- SnGeSi4 (space group Imm2): PBE (remark: doubtful: it includes the strain energy of another functional's geometry) formation energy 0.11 eV atom⁻¹